DFT results

Formula; Space group; Case; Theory; Remark; Formation energy [eV]
SnCdSeTe; R3m; neutral Te-on-Se antisite, 28-atom cell, from the pure elements; MACE-MPA-0 (machine-learned potential); doubtful: it includes the strain energy of another functional's geometry; 0.07
ZrTi2Pt9; P4/mmm; neutral Pt-on-Ti antisite, 24-atom cell, from the pure elements; TM; doubtful: it includes the strain energy of another functional's geometry; 3.17
RuV7; Im-3m; neutral Ru-on-vanadium antisite (next to 8 V), 32-atom cell, Ru-rich; PET-MAD-S 1.6 (machine-learned potential); -; -1.41
Sc2Pt9Zn; P4/mmm; neutral H interstitial, 24-atom cell, from the pure elements; HSE06; doubtful: it includes the strain energy of another functional's geometry; 0.29
Ni2PO5; Fddd; neutral Ni-on-P antisite, 32-atom cell, from the pure elements; HSE06; doubtful: it includes the strain energy of another functional's geometry; 9.00
Zn2CuPd3; P4/mmm; neutral vacant Cu site, 24-atom cell, from the pure elements; r2SCAN-L; doubtful: it includes the strain energy of another functional's geometry; 0.75
BaOsO3; Pm-3m; neutral Os vacancy, 35-atom cell, from the pure elements; MACE-MPA-0 (machine-learned potential); -; -2.44
AuRhNb6; Pm-3; neutral vacant Au site, 32-atom cell, from the pure elements; r2SCAN+D3(BJ); -; 3.90
Cr4GeSe8; F-43m; neutral Se-on-Cr antisite, 26-atom cell, from the pure elements; HSE06; doubtful: it includes the strain energy of another functional's geometry; 3.01
AmRbCO5; P63/mmc; neutral vacant O site (4-fold site), 48-atom cell, from the pure elements; HSE06; doubtful: it includes the strain energy of another functional's geometry; 2.10
double perovskite La2MgGeO6; -; neutral vacant La site, 30-atom cell, from the pure elements; SevenNet-l3i5 (machine-learned potential); -; 11.85
GaIn3N4; Cm; neutral vacant N site (site 3 of 8), 32-atom cell, from the pure elements; SOGGA11; doubtful: it includes the strain energy of another functional's geometry; 1.05
Ti2FeLiO6; R3; neutral Li-on-Ti antisite (6-fold site), 40-atom cell, from the pure elements; HSE06; "not the ground state; doubtful: it includes the strain energy of another functional's geometry"; 10.92
Pt7Sn; Fm-3m; neutral Pt vacancy (next to 12 Pt), 32-atom cell, Pt-rich; r2SCAN+SOC; doubtful; 1.28
RbVP2S7; C2; neutral P interstitial, 33-atom cell, from the pure elements; MACE-MPA-0 (machine-learned potential); -; 0.90
SnGeSi2O8; P-4; neutral Sn vacancy, 48-atom cell, from the pure elements; r2SCAN; -; 9.55
AgW3; Pm-3m; neutral vacant W site, 32-atom cell, W-rich; PBEsol; -; 2.47
Pd4V3; P6/mmm; neutral vanadium-on-Pd antisite (14-fold site), 28-atom cell, Pd-rich; HSE06; doubtful: it includes the strain energy of another functional's geometry; 1.14
InAu12Mg3; P4/mmm; neutral vacant Au site (site 5 of 5), 32-atom cell, from the pure elements; vdW-DF2; doubtful: it includes the strain energy of another functional's geometry; -0.55
PtRh2Y5; Fmmm; neutral Y self-interstitial, 32-atom cell, from the pure elements; r2SCAN+rVV10; -; 2.61
Al3Cu3Pt; R3m; neutral Pt-on-Al antisite (next to 6 Al and 6 Cu), 28-atom cell, from the pure elements; vdW-DF2; doubtful: it includes the strain energy of another functional's geometry; -0.89
SnSi11; P31m; neutral vacant Si site (site 2 of 5), 36-atom cell, Sn-rich; BEEF-vdW; doubtful: it includes the strain energy of another functional's geometry; 2.66
AuCu3La2As4; P-4m2; neutral As-on-Cu antisite (4-fold site), 40-atom cell, from the pure elements; r2SCAN; -; 1.80
PbSr3Te4; Pmmm; neutral vacant Pb site, 32-atom cell, from the pure elements; PBEsol; -; 2.90
Ti2CGe; R-3m; neutral Ge-on-Ti antisite, 28-atom cell, from the pure elements; r2SCAN; -; 4.00
BaMg6Ga4; P-6m2; neutral Mg vacancy (12-fold site), 33-atom cell, from the pure elements; rev-vdW-DF2; doubtful: it includes the strain energy of another functional's geometry; 0.58
Pt3SeTe5; P31m; neutral vacant Te site (site 2 of 2), 27-atom cell, from the pure elements; MACE-MPA-0 (machine-learned potential); -; 1.61
Mg6Pd5Sn; C2/m; neutral Pd vacancy (site 3 of 3), 24-atom cell, from the pure elements; HSE06; doubtful: it includes the strain energy of another functional's geometry; 1.69
Al2ZnNi2; P-3m1; neutral vacant Ni site, 30-atom cell, from the pure elements; SCAN+rVV10; doubtful: it includes the strain energy of another functional's geometry; 1.69
CdHgZnSe3; P1; neutral Zn vacancy (site 1 of 2), 24-atom cell, from the pure elements; r2SCAN; doubtful: it includes the strain energy of another functional's geometry; 3.27
Pt5Rh3; I4/mmm; neutral vacant Rh site (next to 10 Pt and 2 Rh), 32-atom cell, Rh-rich; N12; doubtful: it includes the strain energy of another functional's geometry; 1.33
ZnHg3Se2Te2; Pm; neutral vacant Zn site, 32-atom cell, from the pure elements; HSE06; -; 2.25